DFT results

Crystal, Symmetry, System, Theory, Remark, Formation energy from the elements [eV/atom]
orthorhombic ZnSnN₂, "Pna2₁, #33", -, rev-vdW-DF2, doubtful: it includes the strain energy of another functional's geometry, 0.0
Co₃Ni₂Si₁₀, "Immm, #71", -, revPBE, doubtful: it includes the strain energy of another functional's geometry, -0.4
InVP2I2, P-6m2, -, revPBE, doubtful: it includes the strain energy of another functional's geometry, -0.1
Sn₃C₃Si₂, "P3m1, #156", -, LDA, -, 0.8
Ir₃Cu₃Al₂, "R3̄m, #166", -, GGA-PBE, -, -0.1
WMo₂S₆, -, freestanding sheet, MACE-MPA-0 (machine-learned potential), -, -0.9
TeBr₂, "P4₂/mnm, #136", -, LDA, -, -0.4
ordered ZnS₀.₅Se₀.₅, "Cm, #8", -, GGA-PBE, doubtful: it includes the strain energy of another functional's geometry, -0.7
Ta₃WMo₄N₄, "P4mm, #99", -, GGA-PBEsol, -, -0.7
NbNiSi, "F4̄3m, #216", -, GGA-PBE, -, -0.4
YSc₂AlN₄, "Cmme, #67", -, PET-OMAD-S (machine-learned potential), -, -1.7
Ge₂Sb₂SeTe₄, "Cm, #8", -, PET-OMat-S (machine-learned potential), -, -0.1
Ga₂S₂Te, "I4/mmm, #139", -, PET-OMat-S (machine-learned potential), -, 0.0
Ge₂Sn₂S₂TeSe, "Pmm2, #25", -, MACE-MPA-0 (machine-learned potential), -, -0.3
Ti₇NiSi₈, "Pm, #6", -, LDA, doubtful: it includes the strain energy of another functional's geometry, -0.7
TiCrAlC, "P6₃mc, #186", -, r²SCAN, doubtful: it includes the strain energy of another functional's geometry, -0.4